Compound, Space group, Case, Method, Remark, Result
HfO₂, "Pca2₁, orthorhombic", "oxygen self-interstitial adjacent to the oxygen self-interstitial (Oᵢ–Oᵢ), lowest-energy structure taken separately for each charge", HSE06, not checked against measurements, lowest principal elastic dipole moment at charge -2 and EF = Ev (positive sign: defect expands the lattice) 6.1 eV; median eigenvalue of Pij for q = -2 and EF = Ev (positive = lattice expansion) 20.2 eV; largest principal value of the elastic dipole tensor in charge state -2 with the Fermi level at the VBM (positive for lattice expansion) 33.4 eV
vitreous Si₂N₂O, -, "reaction Si-O + H2O → Si-OH + H-O of one molecule with one Si-O bond, attack on Si bonded to 3 O and 1 N, cleaving one typical 1.61 Å bond to O that bridges 2 Si at 122°", r2SCAN+rVV10, this method missed its lab check on reaction energies; a learned potential made the glass; other bonds change too; the attacked bond doesn't fully break, "energy change on reaction, starting from the free gas and the gas-free glass (negative when favoured) 1.45 eV"
rupture of the Si–N linkage upon NH₂O⁻ attack on Si(NH₂)₂(OH)–NHSiH₃ (a molecular model of silicon nitride) in aqueous media, -, "with 3 extra explicit water molecules and 1 M etchant, via an associative route", LC-ωPBE-D3(BJ)/SMD//B3LYP-D4, this method missed its lab check; ωB97M-V's Si-N barriers are far below those from measured etch rates, Gibbs free energy barrier at 25 °C (largest rise from the reactants or any preceding minimum) 62.2 kJ mol⁻¹; decadic logarithm of the Eyring–Polanyi rate per bond in s⁻¹ at 25 °C with etchant at 1 mol dm⁻³ 1.9
P-doped 2H-WS₂ (P63/mmc) with 1.56% of S sites substituted (5.7×10²⁰ cm⁻³), -, "bulk layered material, ordered neutral dopants, lattice constants fixed at pristine r2SCAN+rVV10 values, SOC neglected", TASK on r2SCAN+rVV10 geometries, not checked against measurements, distance of EF below the VB edge 0.331 eV; εc − εF 1.641 eV
isolated Mo⁰–Re⁰ atom pair, -, "lowest-energy state found, with respect to the isolated atoms", scalar-relativistic Hartree-Fock, not checked against measurements, V(r = 0.35 Å) 10541.8 eV; V(r = 0.4 Å) 7226.6 eV; V(r = 0.45 Å) 5048.1 eV; V(r = 0.5 Å) 3554.1 eV; V(r = 0.6 Å) 1891.8 eV; V(r = 0.7 Å) 1084.4 eV
Si(001) with an overlayer of Si₄O₅N₂, -, O atom (bonded to 2 Si at 1.63 to 1.65 Å with an angle of 120°; 5.2 Å from the defect's centre; 1.9 Å into the Si from the interface) at interstitial H (charge 0; spin moment 1 μB; 0.4 Å into the Si from the interface) in a stack, HSE06 ΔSCF, atoms' shifts narrowly missed their lab check; one small model of the interface; the mean of any spin-split line, ΔEB(O 1s) relative to the same atom in the defect-free system 0.01 eV
"loss of one H atom from adsorbed CH₃CH₂I to the Ru(0001) surface, leaving CH₂CH₂I* and H*, at a CH₃ precoverage of 5.9 per nm²", -, simulation cell of 1.02 nm² in the surface plane, harmonic transition-state theory on optB88-vdW//rev-vdW-DF2, the same calculation in rev-vdW-DF2 missed its lab check on clean surfaces' barriers; the saddle is mainly another motion than the bond's breaking; further bonds break past the saddle, log₁₀ of the forward rate constant kf (s⁻¹) at 200 °C 10.7; log₁₀ of the forward rate constant kf (s⁻¹) at 300 °C 10.9; log₁₀ of the forward rate constant kf (s⁻¹) at 400 °C 11.1
"CH₂F₂ adsorbed on the hydroxylated (0001) surface of α-Al₂O₃, with 15.3 bridging OH groups per nm²", -, "not dissociated, surface concentration 0.73E14 cm-2", ωB97M-V//r2SCAN+rVV10, not checked against measurements, adsorption energy (negative if bound) -0.37 eV
the gas-phase dissociative ionization e⁻ + Cu(CO) → Cu⁺ + CO + 2 e⁻, -, -, CCSD(T)//ωB97X-D3(BJ), not checked against measurements, 0 K thermochemical limit for the reaction 8.17 eV
the gas-phase ion-pair formation e⁻ + Ir(CO)(NH3) → Ir(CO)⁻ + NH3⁺ + e⁻, -, -, ωB97M-V//ωB97X-D3(BJ), "not checked against measurements; unsure, as CCSD(T) disagrees; includes a large, rough spin-orbit shift", 0 K thermochemical limit for the reaction 10.99 eV
Si₂Ta, "P6₂22, hexagonal", "cobalt diffusion by exchange with a vacancy, Ta-substitutional, in a pair with V_Ta, rich limits at Δμi = 0 or zero vacancy formation energy, whichever is reached first, without other compounds", r²SCAN, this method missed its lab check; an upper bound; a lower path may be missing; diffusion in real samples may be far faster, "activation energy of diffusion with equilibrium vacancies, Ta-rich 8.59 eV; activation energy of diffusion with equilibrium vacancies, Si-rich 7.21 eV"
antiparallel SnS₂/ZrS₂ heterobilayer with AbC AcB stacking (SnS₂ on top), -, "stacking sequence read from the bottom up, capital letters denote anions, lattice-matched by strain", HSE06 on r2SCAN+rVV10 geometries, not checked against measurements, Γ-point valence band edge referenced to the upper vacuum level -7.089 eV; projected weight of the highest-energy valence band state on layer 1 from the bottom 99 %; projected weight of the highest-energy valence band state on layer 2 from the bottom 1 %; conduction band minimum at M relative to the top vacuum level -5.103 eV; share of the CBM partial charge density in layer 1 from the bottom 99 %; share of the CBM partial charge density in layer 2 from the bottom 1 %
a-SiO₂ on a-InGaZnO₄, -, O atom (bonded to 1 Si at 1.62 Å and 1 In at 2.09 Å with an angle of 125°; 0.8 Å into the amorphous InGaZnO4 from the interface) in a stack, PBEsol ΔSCF on HSE06 geometries, atoms' shifts narrowly missed their lab check; one small model of the interface, "O 1s core-electron binding energy shift (ΔCEBE), with the a-InGaZnO₄ interior average set to zero 0.34 eV; initial-state O 1s CLS (vs. a-InGaZnO₄ interior average) -0.38 eV; electronic relaxation contribution to the O 1s BE shift from the average over interior oxygen atoms of the amorphous InGaZnO₄ 0.72 eV"
amorphous-phase InGaZnO₄, -, "O atom (bonded to 1 In and 2 Ga; 3.88 Å from the defect) at interstitial H (charge +1; as a hydroxyl; nearest metals Ga at 2.5 Å, In at 2.7 Å, In at 2.8 Å, Ga at 3.1 Å and In at 3.1 Å)", HSE06 on r2SCAN geometries, such values missed their lab check; a learned potential made the glass, ¹⁷O quadrupole coupling C_Q (eQV_zz/h) 5.13 MHz
AlN, P63mc, "I1 stacking fault on (0001), under 2% tensile biaxial strain in the plane, repeated every 52 Å", TASK on r2SCAN geometries, not checked against measurements, calculated band gap reduction 0.108 eV; ΔE_VBM (E_VBM minus that of the perfect crystal) 0.032 eV; conduction band offset relative to the perfect crystal (positive upward) -0.076 eV
"fluorinated anatase TiO2(101), with 5.2 terminal F and 5.2 bridging F per nm²", -, "etch step *TiF2 + HF(g) → *TiF2-F + H (on 1 F) (HF splitting its H-F bond), periodic slab with a lateral area of 1.16 nm²", r2SCAN+rVV10, other bonds change too; the product isn't quite the equation's, ZPE correction to the reaction energy (separated reactants → product) 0.06 eV
bare NiAl(110), -, "surface Al atom (bonded to 6 Ni and 3 Al, and to O of the adsorbate; 0.1 Å above the adsorbate-free surface's top heavy atom; one of 3 alike) beside reacted O3 (split into 3 × O (on Al and Ni)), coverage 1.08 per nm²", PBEsol ΔSCF on r2SCAN+rVV10 geometries, "its lab check passed, but had no case like this; its calibration, in a metal, may not carry over; other products may be lower", "EB(Al 2p3/2) (EF = 0, calibrated to one experimental line) 72.73 eV"
Si(001)-(2×1) with no spectator adsorbates around the reaction site, -, "reaction GaCH3* → Ga* + CH3* (decomposition of an adsorbed fragment; the group's CH3 moves to a surface Si atom that is two bonds from its site) bridging the two atoms of one dimer (Si and Si), 2.36 nm² slab cell", r2SCAN+rVV10, the surface rearranged as it relaxed, "ZPE correction to the activation barrier, measured from the start of the path -0.05 eV"
β-Ga₂O₃, "C2/m, monoclinic", "substitutional carbon on the oxygen site adjacent to substitutional magnesium on the gallium site (CO–MgGa), lowest-energy structure taken separately for each charge", HSE06, the pair may not be bound; its two charges lie on unlike sites or axes; not checked against measurements, "acceptor ionization energy (1-/0) 3.33 eV; pressure dependence of the (0/-1) level above EV, d(ET − EV)/dP 17 meV/GPa; d(EC − ET)/dp, 0/-1 level 29 meV/GPa"
first-order saddle point on the gas-phase potential energy surface for CH₃C(O)OH + Si(O)(OSiH₃)₃ → CH₂C(O)OH + Si(OH)(OSiH₃)₃, -, "doublet path; second reactant: a molecular model of a non-bridging oxygen, which is an Si-O radical; surface modeled: silica", ωB97X-D3(BJ), -, unsigned imaginary frequency νi 1030 cm^-1; Hirshfeld fragment charge (first reactant) 0.20 e; net spin population on the first reactant fragment 0.35
"solution-phase oxidation by HO₂⁻ of the Si–Si linkage in Si(SiH₃)₂(OH)–SiH₃ (a cluster mimicking silicon, with water as solvent)", -, "stepwise oxidative pathway, 1 M etchant, 2 added explicit waters", LC-ωPBE-D3(BJ)/SMD//B3LYP-D4, this method missed its lab check, Gibbs free energy barrier at 25 °C (largest rise from the reactants or any preceding minimum) 43.3 kJ mol⁻¹; decadic logarithm of the Eyring–Polanyi rate per bond in s⁻¹ at 25 °C with etchant at 1 mol dm⁻³ 5.2
amorphous In-Ga-Zn oxide (In:Ga:Zn = 1:3:2), -, "O atom (bonded to 2 Ga and 1 Zn; to 1 In, 2 Ga and 1 Zn without the defect; 2.48 Å from the defect) at an O vacancy holding two H (charge 0; as two H on metals; the missing O was bonded to 2 In and 1 Ga; nearest metals In at 1.8 Å, Ga at 1.8 Å, In at 2.3 Å, Ga at 3.1 Å and Ga at 3.2 Å)", HSE06 on r2SCAN geometries, such values missed their lab check; a learned potential made the glass, ¹⁷O quadrupole coupling C_Q (eQV_zz/h) 4.37 MHz
surface dissociation step CH₃C* + * → CH₂C* + H* on Al/Co-terminated CoAl(110), -, -, harmonic transition-state theory on optB88-vdW//rev-vdW-DF2, the same calculation in rev-vdW-DF2 missed its lab check on barriers, "log₁₀ of the forward rate constant kf (s⁻¹) at 200 °C 5.3; log₁₀ of the forward rate constant kf (s⁻¹) at 300 °C 6.5; log₁₀ of the forward rate constant kf (s⁻¹) at 400 °C 7.3; 300 °C reverse rate constant per site at unit coverages, log10(k/s⁻¹) 4.9"
hydroxylated monoclinic ZrO₂ (1̄11) surface with a bridging OH density of 4.5 nm⁻², -, "full inhibitor layer of butanal (bound by butanal + H* → C4H9O*), 1.33 nm² periodic slab, molecular surface concentration 3.0 nm⁻²", rev-vdW-DF2//r2SCAN+rVV10, r2SCAN+rVV10 missed its lab check on layers' densities and losses, average energy change of the reaction per molecule -1.28 eV; energy change on re-adsorption of the most loosely bound inhibitor molecule -1.18 eV